First-principles data

Si, 10 GPa by LDA (remark: doubtful: it includes the strain energy of another functional's geometry) → enthalpy relative to the Pm-3m phase -28.11 meV per atom
tetragonal TiBaO3, 4 GPa by revPBE → enthalpy relative to the Pm-3m phase -7.09 meV per atom